| Formula | Case | Functional | Remark | F 1s BE (vs. E_vac of the adsorbate-free surface, one-point calibration to experiment) [eV] |
|---|---|---|---|---|
| SiO2(101) (α-cristobalite, single SiOH: 4.9 nm⁻²) | F atom (in F4HO2W; bonded to W; accepting 2 H bonds from O; one of 4 alike) of the adsorbed product of the step O-WF5* + H2O2 → O-WF4(OOH)* + HF (earlier: WF6 binds at O-H and loses F as HF), adsorbate coverage of 0.61 per nm² | PBEsol ΔSCF on r2SCAN+rVV10 geometries | its lab check passed, but had no case like this; the product may have lower forms | 691.31 |
| bare bixbyite In2O3(111) | F atom (bonded to 2 In of the surface) of reacted HF (split into F (on In) and H (on O)), coverage 0.56 per nm² | r2SCAN ΔSCF on r2SCAN+rVV10 geometries | its lab check passed, but had no case like this; other products may be lower | 688.73 |
| clean (101)-oriented anatase-type TiO2 surface | F atom (bonded to Ti of the surface) of reacted SiF4 (split into F3Si (on O and Ti) and F (on Ti)), adsorbate coverage of 0.86 per nm² | HSE06 ΔSCF on r2SCAN+rVV10 geometries | its lab check passed, but had no case like this; other products may be lower | 689.36 |